Computed values

| Compound | Space group | System | Functional | Remark | Result |
|---|---|---|---|---|---|
| Zr3Ni2Si3 | Cmcm | - | r²SCAN | - | mean formation energy of a set of vacancies 2.35 eV |
| SnTaO3 | Fd-3m | - | r²SCAN | - | elastic shear modulus 73 GPa; Young's modulus of elasticity 188 GPa |
| HgZnGa3As3Se2 | P1 | - | r²SCAN | - | E_f -0.48 eV per atom |
| Ba3Sc2O5F2 | I4/mmm | - | r²SCAN | - | crystallographic density Dx 5.39 g/cm^3; signed distance to the hull of all other phases (positive above) -14 meV per atom; cohesive energy of the solid 6.17 eV per atom |
| TlCoRhO4 | P21/m | - | r²SCAN | the magnetic order is undecided | highest magnetic moment on any atom 0.36 μ_B; net magnetization 0.00 T; magnitude of the spin polarization at the Fermi level 0.00 %; energy by which FM order is favored over the best competing order -2 meV per magnetic atom |
| FeTi3TaO10 | Imma | - | HSE | - | computed minimum vertical gap between the valence and conduction bands 2.22 eV; crystallographic density Dx 5.07 g/cm^3; signed distance to the hull of all other phases (positive above) 31 meV per atom |
| ScZr3O | Pm-3m | - | r²SCAN | - | E_f -1.15 eV per atom |
| LaWB4 | Pbam | (010) surface | r²SCAN | - | surface energy per unit area 2.07 J m-2 |